Simulation summary

Q: What does DFT (r2SCAN) give for tetragonal SnZnCo4MnZr [P4/mmm]?
A: The ρ is 8.51 g/cc, the E_compound − E_competing phases is 143 meV atom⁻¹, the energy of cohesion is 4.19 eV atom⁻¹ and the DOS at the Fermi level is 0.38 per eV per atom.

Q: What does DFT (r2SCAN) give for Hf2TiPt3Zn3 [Cmcm]?
A: The ρ is 13.29 g/cc, the E_compound − E_competing phases is -2 meV atom⁻¹, the energy of cohesion is 5.19 eV atom⁻¹ and the DOS at the Fermi level is 0.37 per eV per atom.

Task: estimate the DFT (r2SCAN) result for monoclinic Be2B2O5 [P21].
Answer: ρ 3.11 g/cc, E_compound − E_competing phases 33 meV atom⁻¹ and energy of cohesion 6.53 eV atom⁻¹

Q: What does r2SCAN+U give for monoclinic Ag2Ni3Mn3FePtAs2O24P4 [P2]?
A: The ρ is 5.34 g/cc and the E_compound − E_competing phases is 28 meV atom⁻¹.

Q: What does DFT (r2SCAN) give for tetragonal Be4Cu [I4/m]?
A: The ρ is 3.87 g/cc, the E_compound − E_competing phases is 41 meV atom⁻¹, the energy of cohesion is 3.87 eV atom⁻¹ and the DOS at the Fermi level is 0.18 per eV per atom.

Task: estimate the DFT (r2SCAN) result for orthorhombic Os6VTiB16 [Amm2].
Answer: ρ 10.96 g/cc, E_compound − E_competing phases 41 meV atom⁻¹, energy of cohesion 6.89 eV atom⁻¹ and DOS at the Fermi level 0.22 per eV per atom

In the lab, HgS (red, P3121) shows a density of 8.09 g/cm³ (298 K).
Task: estimate the r2SCAN+D4 result for HgS [Pnma].
Answer: ρ 7.75 g/cc and E_compound − E_competing phases 23 meV atom⁻¹

Q: What does DFT (r2SCAN) give for orthorhombic Nb2SnO5F [Pmm2]?
A: The ρ is 5.19 g/cc, the E_compound − E_competing phases is 177 meV atom⁻¹, the energy of cohesion is 5.96 eV atom⁻¹ and the DOS at the Fermi level is 0.22 per eV per atom.

Q: What does r2SCAN+U give for SrLaMoTcO6 [P21]?
A: The ρ is 6.64 g/cc and the E_compound − E_competing phases is 23 meV atom⁻¹.

Q: What does DFT (r2SCAN) give for hexagonal WPbSiN4 [P63]?
A: The ρ is 7.05 g/cc, the E_compound − E_competing phases is 133 meV atom⁻¹ and the energy of cohesion is 5.47 eV atom⁻¹.

Q: What does r2SCAN+rVV10 give for hexagonal Lu2PSe [P63/mmc]?
A: The ρ is 8.88 g/cc, the E_compound − E_competing phases is -14 meV atom⁻¹, the energy of cohesion is 5.78 eV atom⁻¹ and the DOS at the Fermi level is 0.34 per eV per atom.

Q: What does DFT (r2SCAN) give for rhombohedral Sn2CaAs2 [R-3m]?
A: The ρ is 5.37 g/cc, the E_compound − E_competing phases is -43 meV atom⁻¹ and the DOS at the Fermi level is 0.06 per eV per atom.

Task: estimate the r2SCAN+rVV10 result for orthorhombic InLiSb4 [F222].
Answer: ρ 5.44 g/cc and energy of cohesion 2.75 eV atom⁻¹

In the lab, Cd (hcp, P63/mmc) shows a cohesive energy of 112 kJ/mol, or 1.16 eV per atom (atomisation energy). In the lab, Cd (hexagonal, P63/mmc) shows a density of 8.65 g/cm³ (298 K).
Q: What does DFT (r2SCAN) give for cubic Cd [Fm-3m]?
A: The ρ is 8.61 g/cc, the energy of cohesion is 1.05 eV atom⁻¹ and the DOS at the Fermi level is 0.323 per eV per atom.

Task: estimate the DFT (r2SCAN) result for cubic MoTi3 [Fm-3m].
Answer: ρ 6.01 g/cc, E_compound − E_competing phases 57 meV atom⁻¹, energy of cohesion 4.93 eV atom⁻¹ and DOS at the Fermi level 1.28 per eV per atom

Q: What does DFT (r2SCAN) give for orthorhombic ZnCd3Au4 [Pmma]?
A: The ρ is 13.71 g/cc, the E_compound − E_competing phases is 3 meV atom⁻¹, the energy of cohesion is 2.51 eV atom⁻¹ and the DOS at the Fermi level is 0.24 per eV per atom.

Task: estimate the DFT (r2SCAN) result for tetragonal TiMgK2Si2 [P-4m2].
Answer: ρ 2.13 g/cc, E_compound − E_competing phases 180 meV atom⁻¹ and energy of cohesion 3.07 eV atom⁻¹

Task: estimate the r2SCAN+rVV10 result for NaSi2N3 [Cmc21].
Answer: ρ 3.20 g/cc, E_compound − E_competing phases -137 meV atom⁻¹ and energy of cohesion 5.47 eV atom⁻¹

Q: What does DFT (PBEsol) give for KNa2PO4 [Pna21]?
A: The ρ is 2.66 g/cc and the E_compound − E_competing phases is -5 meV atom⁻¹.

Q: What does DFT (r2SCAN) give for rhombohedral InBO2 [R3c]?
A: The ρ is 4.04 g/cc, the E_compound − E_competing phases is 149 meV atom⁻¹ and the energy of cohesion is 5.43 eV atom⁻¹.

Task: estimate the DFT (r2SCAN) result for monoclinic NbHfSr2O6 [C2/m].
Answer: ρ 6.72 g/cc, energy of cohesion 6.67 eV atom⁻¹ and DOS at the Fermi level 0.271 per eV per atom

Task: estimate the DFT (r2SCAN) result for hexagonal FeCa6N5 [P63/mcm].
Answer: ρ 2.99 g/cc, E_compound − E_competing phases -14 meV atom⁻¹ and energy of cohesion 4.38 eV atom⁻¹

Task: estimate the r2SCAN+rVV10 result for orthorhombic BiCa8Li2Na2Sb3O4 [Pmmm].
Answer: ρ 4.16 g/cc, E_compound − E_competing phases 47 meV atom⁻¹ and energy of cohesion 4.15 eV atom⁻¹

Q: What does DFT (r2SCAN) give for tetragonal GaTlCs2Te4 [I-42m]?
A: The ρ is 5.47 g/cc and the energy of cohesion is 2.70 eV atom⁻¹.